First-principles data

formula  case  theory  remark  binding energy Eb of the zinc 2p3/2 level with respect to the vacuum level of the surface without adsorbates (calibrated to one measured line) [eV]
hydroxylated wurtzite ZnO(0001), with 5.6 bridging OH per nm²  surface Zn atom (bonded to 4 O; 1.3 Å below the adsorbate-free surface's top heavy atom) beside intact adsorbed HCOOH, coverage 0.92 per nm²  HSE06 ΔSCF on r²SCAN+rVV10 geometries  the slab has an unscreened polarization field; the slab's own field lowers the top's lines by roughly 0.2 eV against the substrate's; its calibration, in a metal, may not carry over; at best metastable, as a reacted form is lower; a bond of the surface opens  1024.85